DFT results

Compound & Symmetry & System & Functional & Remark & Result \\
\hline
one N atom on free-standing graphene with a trivacancy & - & at its landing spot on the sheet & rev-vdW-DF2 on r2SCAN+rVV10 geometries & bonds of the sheet break open & net spin moment 1 μB \\
m-Hf0.5Zr0.5O2 (111) slab in vacuum (P21/c, 6 cation layers) & - & Hf and Zr in alternate planes, bare, doped with 2 N for O and 1 O vacancy per 49 Å² cell, dopants in the middle layers & PBEsol on r2SCAN+rVV10 geometries & not checked against measurements & N solution energy E_sol (NH3 as source, H2O as by-product) 2.949 eV per N; magnitude of the doping-induced change in the vacuum-level step 0.00 eV \\
amorphous multicomponent oxide with In, Ga and Zn cations in a mole ratio of 3:2:1 & - & Ga atom (bonded to 4 O at 1.82 to 1.89 Å) (the lower in coupling of 2 such), sample 7, generated by quenching, no defect introduced & LAK on r2SCAN geometries & such values missed their lab check; a learned potential made the glass & ⁷¹Ga QCC (C_Q) 14.1 MHz \\
clean (100) surface of germanium with p(2×2) ordering of buckled dimers & - & Mg atom (in C5H5Mg; bonded to 5 C, and to 2 Ge of the surface) of the adsorbed product of the step MgCp2 → Mg(C5H5)* + C5H5*, adsorbed at a surface density of 0.78 × 10¹⁴ per cm² & HSE06 ΔSCF on r2SCAN+rVV10 geometries & not checked against measurements; the product may have lower forms & Mg 2p3/2 core-level shift vs. Mg bonded to 10 C in gas-phase magnesocene -1.62 eV \\
amorphous In-Ga oxide (In:Ga = 1:2) & - & O atom (bonded to 2 In and 1 Ga; 3.69 Å from the defect) at interstitial H (charge -1; as a hydroxyl; nearest metals Ga at 2.3 Å, Ga at 2.5 Å, Ga at 2.5 Å, Ga at 2.6 Å and In at 3.0 Å) & HSE06 on r2SCAN geometries & such values missed their lab check; a learned potential made the glass; metals trap two of the electrons, and in HSE06 such forms are almost never as stable as charge +1; includes a lasting rearrangement of the glass & ¹⁷O C_Q 5.41 MHz \\
α-cristobalite SiO2(101) terminated by 4.9 non-geminal single silanol groups per nm² & - & reaction O-WCl4* + H2O2 → O-WCl3(OOH)* + HCl (co-reactant's ligand exchange; following O-H* + WCl5 → O-WCl4* + HCl; the grafted W is bonded to one O and one OH of the surface), surface supercell of 1.63 nm² & HSE06-D3(BJ)//r2SCAN+rVV10 with a ωB97M-V cluster correction & r2SCAN+rVV10 missed its lab check on barriers; a lower path may exist; the saddle may be that of another motion & activation barrier from the adsorbed state 1.24 eV; TS energy vs. separated reactants 0.07 eV; activation energy of the reverse reaction starting from an intermediate 0.33 eV; Ea,overall incl. desorption (largest energy increase from any state to a later one) 1.24 eV \\
low-density amorphous InGaZnO4 (4.75 g/cm³) & - & O atom (neighbours Zn at 1.89 Å (which has 4 O), In at 2.06 Å (5 O), In at 2.10 Å (5 O)), quenched structure 5, no defects, broadening of 1 eV, energy axis shifted so the ZnO peak matches experiment & r2SCAN with a full core hole & such values missed their lab check; a learned potential made the glass & X-ray absorption onset E_onset at the O K edge (0.25 Mb criterion) 531.41 eV; O K-edge XAS centroid (528–548 eV) 538.22 eV; position of the 1st of 4 absorption peaks at the O K edge 533.5 eV; O K-edge XAS peak position (peak 2 of 4) 536.3 eV; energy of the 3rd of 4 peaks in the O K-edge XAS spectrum 538.5 eV; O K-edge XAS peak position (4th of 4 peaks) 542.3 eV \\
hexagonal NbB2 & P6/mmm & vacancy-mediated potassium diffusion, on the Nb sublattice, in a pair with one Nb vacancy & RPBE on r2SCAN geometries & not checked against measurements & Eb(solute–vacancy), with Eb > 0 for attraction 0.02 eV \\
RuAl & Pm-3m & Os migration by the vacancy mechanism, on Ru's site, paired with a vacancy of Ru, rich limits set by the pure elements or spontaneous vacancies, ignoring other compounds & optB86b-vdW on r2SCAN geometries & the same calculation in r2SCAN missed its lab check; diffusion in real samples may be far faster & Ea for diffusion, equilibrium cv, Ru-rich 4.16 eV; Ea for diffusion, equilibrium cv, Al-rich 2.91 eV \\
amorphous oxide of In and Zn in the atomic ratio 2:1 & - & O atom (bonded to 4 In; 3.63 Å from the defect) at an O vacancy (charge 0; the missing O was bonded to 4 In; nearest metals In at 1.4 Å, In at 2.0 Å, In at 2.4 Å, In at 2.8 Å and Zn at 3.7 Å) & HSE06 on r2SCAN geometries & such values missed their lab check; a learned potential made the glass & ¹⁷O C_Q 2.34 MHz \\
O interstitial near the interfaces of a ZrO2/SiO2/Si(001) gate stack & - & in amorphous SiO2, 0.9 Å from interface 1 (SiO2 on the top Si(001) surface), bonded to 2 Si for q = +1 and 2 Si for q = -2 & TASK & one site in one model; a metastable level in HSE06; its rebonding leaves an atom further out short of a bond; the defect moves or rebonds away from this site; not converged with the cell's size; the same calculation in HSE06 missed its lab check & 0/-1 trap level above the silicon valence band edge 0.64 eV \\
wurtzite GaN & P63mc & interstitial Be, charge +2, C3v symmetry, local vibrational mode: the 2nd highest of 3, in a phonon gap & HSE06 at r2SCAN's lattice & its lab check passed, but had no case like this & wave number within the harmonic approximation 483 cm⁻¹ \\